When AuCuSeS3 (P21/m) is calculated with r2SCAN+rVV10, the directional harmonic mean hole mass ⟨1/mh*⟩⁻¹ is 1.092 m0. When a neutral Sn antisite on the S site (site 5 of 9) in Sn₄PtS₉Se (P3m1, trigonal) (45-atom cell, from the pure elements) is calculated with optPBE-vdW (remark: doubtful: it includes the strain energy of another functional's geometry), the formation energy is 1.6 eV. We ran TM on Cr₂Ag₂SbS₆(010) (C2/m, monoclinic) (16.1 Å film) and found that its IP is 5.0 eV. When a neutral W vacancy in V3W (Fm-3m) (32-atom cell, W-rich) is calculated with r²SCAN, the formation energy is 3.4 eV. We ran PBEsol on ordered AlP₀.₂Sb₀.₈(11-20) (R3m, rhombohedral) (8.5 Å film) and found that its calculated E_gap is 0.7 eV. We ran HSE06 on Se substituting for S (site 3 of 3) in La3TiAlS7 (P63) (1 in 14) (remark: doubtful: the cells may be in different spin or electronic states, so their differences needn't come from the stated change) and found that its ΔE_sub is 0.2 eV. We ran r²SCAN on a substitutional B impurity at the Si site in TiSiC₂ (P3m1, trigonal) (1 in 9) and found that its ΔE_sub is 3.3 eV. When BaMgAu2Ga (I-4m2) is calculated with vdW-DF-C09 (remark: doubtful: it includes the strain energy of another functional's geometry), the ΔEf is -0.6 eV/atom. When a neutral Sr vacancy in Sr2CaPd3Sb4 (P-4m2) (30-atom cell, from the pure elements) is calculated with r²SCAN, the formation energy is 3.5 eV. When BaSr₄Ca₈ (C2/m, monoclinic) is calculated with r²SCAN, the mean density of states in a window of roughly ±0.4 eV centred on EF is 1.169 states/eV per atom. When CoNiCuAl₂(11-20) (P3m1, trigonal) (7.8 Å film) is calculated with r²SCAN, the calculated E_gap is 0.0 eV. We ran mTASK on a substitutional P impurity at the S site in ordered MoS₀.₅SeTe₀.₅ (P-6m2, hexagonal) (25% P) (remark: doubtful: the moment doesn't fit the electron count, so bands are partly filled on this k-mesh) and found that its total spin magnetic moment of the cell is 0.679 Bohr magnetons and its largest local spin magnetic moment μ_spin is 0.189 Bohr magnetons.